Simulation summary

ordered CdS0.5Se0.5 (R3m), V_Cd (q = 0) (site 2 of 8), supercell size: 48 atoms; DFT (r2SCAN) (remark: doubtful); net spin moment of the cell 0.230 μB; largest spin moment on one atom 0.078 μB
TiNi2Al5 intermetallic (I4/mmm), (100) facet, t_film = 5.9 Å; DFT-PBEsol; work function 4.53 eV